Calculated properties

Compound & Symmetry & Functional & C44 [GPa] & ν_VRH \\
\hline
COS & R3m & SevenNet-l3i5+D3(BJ) (machine-learned potential) & 2.01 & 0.073 \\